| Compound | Space group | Functional | Hole mass (harmonic mean over directions) [m_e] |
|---|---|---|---|
| OSeSn | P3_1 | mBJ | 1.780 |